Ca<sub>2</sub>LaZn<sub>2</sub>In<sub>2</sub> in No. 166 | DFT (r2SCAN) | reflectivity for light of wavelength 450 nm 44 % | reflectivity for light of wavelength 550 nm 51 % | reflectivity for light of wavelength 633 nm 57 % | reflectivity for light of wavelength 650 nm 58 %
MgAuZn3 in P21/m | DFT (r2SCAN) | reflectivity for light of wavelength 450 nm 73 % | reflectivity for light of wavelength 550 nm 78 % | reflectivity for light of wavelength 633 nm 77 % | reflectivity for light of wavelength 650 nm 77 %
LaPd<sub>3</sub>Zn<sub>9</sub> in No. 12 | DFT (r2SCAN) | reflectivity for light of wavelength 450 nm 57 % | reflectivity for light of wavelength 550 nm 63 % | reflectivity for light of wavelength 633 nm 67 % | reflectivity for light of wavelength 650 nm 68 %
B2 SnTe | r2SCAN+rVV10 | reflectivity for light of wavelength 450 nm 70 % | reflectivity for light of wavelength 550 nm 57 % | reflectivity for light of wavelength 633 nm 45 % | reflectivity for light of wavelength 650 nm 43 %
Ta<sub>3</sub>V<sub>3</sub>Rh<sub>2</sub> in No. 155 | DFT (r2SCAN) | reflectivity for light of wavelength 450 nm 64 % | reflectivity for light of wavelength 550 nm 71 % | reflectivity for light of wavelength 633 nm 68 % | reflectivity for light of wavelength 650 nm 68 %
RhPd<sub>2</sub>Pt<sub>2</sub> in No. 166 | DFT (r2SCAN) | reflectivity for light of wavelength 450 nm 71 % | reflectivity for light of wavelength 550 nm 71 % | reflectivity for light of wavelength 633 nm 75 % | reflectivity for light of wavelength 650 nm 76 %
AuMgMn<sub>2</sub>N in P4/mmm, no. 123 | DFT (r2SCAN) | reflectivity for light of wavelength 450 nm 42 % | reflectivity for light of wavelength 550 nm 45 % | reflectivity for light of wavelength 633 nm 46 % | reflectivity for light of wavelength 650 nm 46 %
Ac4RhIr2 in C2/m | DFT (r2SCAN) | reflectivity for light of wavelength 450 nm 45 % | reflectivity for light of wavelength 550 nm 46 % | reflectivity for light of wavelength 633 nm 45 % | reflectivity for light of wavelength 650 nm 45 %
SrAu<sub>2</sub>Al<sub>3</sub> in No. 12 | DFT (r2SCAN) | reflectivity for light of wavelength 450 nm 46 % | reflectivity for light of wavelength 550 nm 52 % | reflectivity for light of wavelength 633 nm 62 % | reflectivity for light of wavelength 650 nm 63 %
BaAu4Bi2 in I4/mmm | r2SCAN+rVV10 | reflectivity for light of wavelength 450 nm 54 % | reflectivity for light of wavelength 550 nm 52 % | reflectivity for light of wavelength 633 nm 58 % | reflectivity for light of wavelength 650 nm 59 %
IrGaAl in No. 62 | DFT (r2SCAN) | reflectivity for light of wavelength 450 nm 42 % | reflectivity for light of wavelength 550 nm 44 % | reflectivity for light of wavelength 633 nm 42 % | reflectivity for light of wavelength 650 nm 41 %
Ti<sub>4</sub>CuZn in No. 123 | DFT (r2SCAN) | reflectivity for light of wavelength 450 nm 56 % | reflectivity for light of wavelength 550 nm 59 % | reflectivity for light of wavelength 633 nm 59 % | reflectivity for light of wavelength 650 nm 59 %
Ba<sub>2</sub>PtCu in No. 11 | DFT (r2SCAN) | reflectivity for light of wavelength 450 nm 39 % | reflectivity for light of wavelength 550 nm 41 % | reflectivity for light of wavelength 633 nm 44 % | reflectivity for light of wavelength 650 nm 45 %
Fe2WAl in Fm-3m | DFT (r2SCAN) | reflectivity for light of wavelength 450 nm 54 % | reflectivity for light of wavelength 550 nm 53 % | reflectivity for light of wavelength 633 nm 53 % | reflectivity for light of wavelength 650 nm 54 %
Fe<sub>2</sub>RhPt<sub>3</sub> in No. 65 | DFT (r2SCAN) | reflectivity for light of wavelength 450 nm 65 % | reflectivity for light of wavelength 550 nm 65 % | reflectivity for light of wavelength 633 nm 65 % | reflectivity for light of wavelength 650 nm 65 %
In<sub>5</sub>Ga in No. 65 | DFT (r2SCAN) | reflectivity for light of wavelength 450 nm 90 % | reflectivity for light of wavelength 550 nm 89 % | reflectivity for light of wavelength 633 nm 89 % | reflectivity for light of wavelength 650 nm 88 %